Simulation summary

r2SCAN+SOC gives a neutral Pd antisite on the Ga site (PdGa) in tetragonal Ba2GaPdRh [P4/nmm] (30-atom cell) a density of states within about 0.4 eV of the Fermi energy of 0.478 states/eV per atom.

MACE-MPA-0 (machine-learned potential) gives a neutral Te vacancy (site 5 of 5) in La4BiTe7 [P-4m2] (24-atom cell, from the pure elements) an E_form of 3.08 eV.

r2SCAN+D3(BJ) gives the (110) tetragonal Ir5MgW4 surface [P4/mmm] (3.9 Å film) a density of states within about 0.2 eV of the Fermi energy of 0.854 states/eV per atom.

r2SCAN+rVV10 predicts that Ta substituting for Nb (next to 6 S) in Nb2Pt3S6Se4 [P3m1] (1 in 6) has a density of states within about 0.4 eV of the Fermi energy of 0.277 states/eV per atom.

HSE06 predicts that the (010) orthorhombic Fe2MnNi3 surface [Amm2] (6.9 Å film) has a magnetic moment of 2.11 μB per atom.

r2SCAN+SOC gives a neutral Cd antisite on the Te site (CdTe) (next to 4 Cd) in orthorhombic Cd3Se2Te2Zn [Pmm2] (32-atom cell, from the pure elements) (remark: doubtful: it includes the strain energy of another functional's geometry) an E_form of 2.69 eV.

MS0 gives the (11-20) surface of SrCrF6 [R-3m] (3.6 Å film) a magnetic moment of 0.25 μB per atom.

PBEsol gives the (10-10) hexagonal NiPdSn surface [P-62m] (6.1 Å film) a surface energy of 1.56 J/m2.

PBEsol gives hexagonal CrNi5 [P-62m] a density of states within about 0.4 eV of the Fermi energy of 1.505 states/eV per atom, an electron spin polarization in an energy window around E_F of 1.92 % and a maximum atom-resolved spin moment of 0.301 μ_B.

PBEsol predicts that monoclinic Cr6V [C2/m] has a density of states within about 0.4 eV of the Fermi energy of 0.635 states/eV per atom.

PET-OMat-S (machine-learned potential) predicts that Co5NiCu [R3m] has a ΔE_f of 0.05 eV per atom.

HSE06 predicts that the (010) monoclinic O2S2SnSr2 surface [C2/m] (7.6 Å film) has a theoretical min. direct gap of 3.123 eV.

HSE06 predicts that the (11-20) surface of CsLi2BiBr6 [R-3] (6.9 Å film) has an E_vac − E_CBM of 3.32 eV.

r²SCAN predicts that orthorhombic AgPt [Pmmn] (remark: doubtful) has a ΔE_f of -0.04 eV per atom.

SevenNet-0 (machine-learned potential) predicts that the (001) surface of Sc5BiSe4 [Immm] (9.7 Å film) has a surface energy of 0.69 J/m2.

r²SCAN predicts that a neutral Se-on-Ni antisite (10-fold site) in a sheet of Ni5AlSe2 (32-atom cell) (remark: doubtful) has a work function of 4.80 eV.

PBEsol gives Y4HfZrC6 [C2/m] a density of states within about 0.4 eV of the Fermi energy of 0.620 states/eV per atom and an energy of mixing ΔE_mix (reference states: Y2ZrC3 and Y2HfC3, both in space group P-3m1) of 0.528 meV atom⁻¹.

GAM predicts that monoclinic Co6IrNi2Pt [Pm] has a volume of 12.2 Å³/atom.

HSE12s gives the (100) tetragonal Ag3Au4Pd surface [I4/mmm] (6.1 Å film) a theoretical energy band gap of 0.00 eV.

AM05 predicts that N incorporated on the C sublattice (NC) (6-fold site) in orthorhombic trichromium dicarbide [Cmcm] (1 in 12) has a density of states within about 0.4 eV of the Fermi energy of 0.785 states/eV per atom.

HSE06 gives a neutral vacant Nb site (VNb) (site 2 of 2) in rhombohedral C2GaNb4 [R-3m] (28-atom cell, from the pure elements) (remark: doubtful: it includes the strain energy of another functional's geometry) an E_form of 3.62 eV.

r2SCAN+SOC gives the (001) surface of NbZnGa [P4/nmm] (13.6 Å film) a density of states within about 0.2 eV of the Fermi energy of 0.465 states/eV per atom.

r2SCAN+rVV10 predicts that ScTi3 [Cmcm] (remark: doubtful: it includes the strain energy of another functional's geometry) has a ΔE_f of 0.06 eV per atom.

PBEsol predicts that the (100) orthorhombic CuO3Y surface [Pnma] (6.2 Å film) has an ionization energy of 5.96 eV.

HSE06 predicts that cubic double perovskite barium holmium tantalate has a theoretical widest gap in the density of states around E_F of 5.004 eV, a theoretical highest occupied to lowest unoccupied eigenvalue gap of 5.004 eV and a maximum atom-resolved spin moment of 3.936 μ_B.

HSE06 predicts that triclinic Cu4FePt3 [P-1] has a magnetic moment of 0.43 μB per atom.

r²SCAN gives the (100) monoclinic AgMn2Pd6 surface [C2/m] (8.2 Å film) (remark: not the ground state) a surface energy of 1.72 J/m2.

LDA gives Zn2Se3O [Pn-3m] a volume of 17.9 Å³/atom.

MACE-MPA-0 (machine-learned potential) predicts that TiMnPtAl [F-43m] has a polycrystalline P-wave velocity of 5.028 km/s, a polycrystalline shear wave velocity of 2.637 km/s and a Θ_D (elastic) of 364.5 K.

PBEsol gives Al incorporated on the Ga sublattice (AlGa) in tetragonal Ga4GeSb2Te [I-42m] (1 in 16) a theoretical highest occupied to lowest unoccupied eigenvalue gap of 0.141 eV.

PET-OMat-S (machine-learned potential) gives Mo3CP [Cmcm] a ΔE_f of -0.29 eV per atom.

r²SCAN gives Mg incorporated on the Ag sublattice (MgAg) in monoclinic AgHgRbSe2 [C2/m] (1 in 6) a substitution energy of -1.61 eV.